Simulation summary

α-cristobalite SiO2(101) surface with 4.9 single silanol groups per nm², band of the O-H stretch of weakly hydrogen-bonded OH bonded to Si (4 modes per cell) at the reacting site before the step O-MoOCl3* + H → O-MoOCl2* + HCl (earlier: MoOCl4 binds at O-H and loses Cl as HCl), supercell cross-section 1.6 nm² | GGA-PBEsol (remark: not checked against measurements) | IR band intensity per simulation cell (electric field along the surface normal): 130 km/mol
Si(100)-(2×1), with one H on each dimer atom, band of the wag of CH2 bonded to C and N (mixed with the umbrella of CH3 bonded to C; 3 modes per cell) at the reacting site after the step Si-H* + Hf(NEtMe)4 → Si-Hf(NEtMe)3* + HNEtMe, 1.2 nm² cell | rev-vdW-DF2 (remark: not checked against measurements; the product may have lower forms) | IR band intensity per simulation cell (electric field along the surface normal): 4.2 km/mol
bare Ru(0001), band of the C-H stretch of CH3 bonded to N (the lower in wavenumber of 2 such; 2 modes per cell) at the reacting site before the step SiMe3* → SiMe2* + Me* (earlier: SiMe3(NMe2) dissociates at its bond to NMe2), 1.0 nm² cell | r2SCAN+rVV10 (remark: not checked against measurements) | IR band intensity per simulation cell (electric field along the surface normal): 5.6 km/mol
hydroxylated m-HfO2(-111) with 2.3 terminal and 2.3 bridging OH groups per nm², band of the O-H stretch of hydrogen-bonded OH bonded to two Hf (the lower in wavenumber of 2 such; one mode per cell) at the reacting site after the step O-H* + Si(nPr)Cl3 → O-Si(nPr)Cl2* + HCl, supercell cross-section 1.3 nm² | GGA-PBEsol (remark: not checked against measurements; the product may have lower forms) | IR band intensity per simulation cell (electric field along the surface normal): 21 km/mol
β-Si3N4(0001) with surface densities of 6.0 nm⁻² for NH2 and 6.0 nm⁻² for NH, band of the rock of NH2 bonded to two Si (one mode per cell) at the reacting site after the step N-MoCl4* + NH3 → N-MoCl3(NH2)* + HCl (earlier: MoCl5 binds at N-H and loses Cl as HCl; one surface proton had also moved), supercell cross-section 1.5 nm² | r2SCAN+rVV10 (remark: not checked against measurements; the product may have lower forms) | IR band intensity per simulation cell (electric field along the surface normal): 3.8 km/mol